| formula | space group | case | theory | remark | result | expt. |
|---|---|---|---|---|---|---|
| rhombohedral Bi2Te3 | - | P = 3 GPa | TASK | - | calculated direct band gap 0.751 eV | Bi2Te3 (R-3m) at ambient pressure: smallest direct gap 0.18 eV |
| Sr2TiSnO6 | I4/m, no. 87 | - | DFT (LDA) | - | average volume per atom 12.2 A^3/atom | - |
| TaAu2Cu | P4mm | - | EAM (force field) | without LO-TO splitting | highest-frequency Γ mode without LO–TO splitting 207 cm^-1 | - |
| ZrTiPbN2 | Cmcm | - | optB88-vdW | doubtful: it includes the strain energy of another functional's geometry | enthalpy of formation -1.06 eV/atom | - |
| Zr3CoAu5Al3 | Imm2, no. 44 | - | r2SCAN+rVV10 | - | enthalpy of formation -0.56 eV/atom | - |
| CsBa2F5 | I4/mmm | - | DFT-PBEsol | - | electron band mass 0.48 m0 | - |
| PdNiSn2 | P4/mmm, no. 123 | - | PET-OMat-S (machine-learned potential) | - | enthalpy of formation -0.17 eV/atom | - |
| VIr2Zn | P4/mmm, no. 123 | (001)-plane biaxial strain: -2% | AM05 | - | average volume per atom 13.3 A^3/atom | - |
| Y2Ir6B | Fm-3m, no. 225 | - | DFT-PBEsol | - | average volume per atom 15.1 A^3/atom | - |
| MgIrZn2 | I-4m2 | - | DFT (r2SCAN) | - | average volume per atom 14.4 A^3/atom | - |
| LaAgPb | P6_3mc, no. 186 | - | DFT-PBEsol | - | length of lattice vector a 4.863 Å; lattice parameter c 7.751 Å; volumetric mass density 9.496 g cm⁻³; mean distance to the closest neighbouring atom 2.988 Å | - |
| MgGa2GeN4 | I-42m, no. 121 | ε_[001] = -1.5%, uniaxial | PBEsol+D3(BJ) | - | calculated band gap 2.14 eV | - |
| MgZnO2 | Pmmn | +1.5% biaxial strain in the (100) plane | PBEsol on HSE06 bands+SOC | - | orientation-averaged electron mobility at 300 K 229.5 cm2/V·s; mean mobility of electrons parallel to the strained plane at T = 300 K 241.7 cm2/V·s; μe,⊥(300 K) along the strain-plane normal 205.2 cm2/V·s | - |
| Hf2InN | P6_3/mmc, no. 194 | - | PET-OMat-S (machine-learned potential) | without LO-TO splitting | highest-frequency Γ mode without LO–TO splitting 516 cm^-1 | - |
| Ba2ScRuO6 | Fm-3m, no. 225 | - | DFT (r2SCAN) | not the ground state; without LO-TO splitting | highest-frequency Γ mode without LO–TO splitting 758 cm^-1 | - |
| NiPdAu2Sn8 | I4/mmm | - | MACE-MPA-0 (machine-learned potential) | - | lowest Γ-point phonon frequency excluding acoustic modes (imaginary reported as negative) 46.00 cm^-1 | - |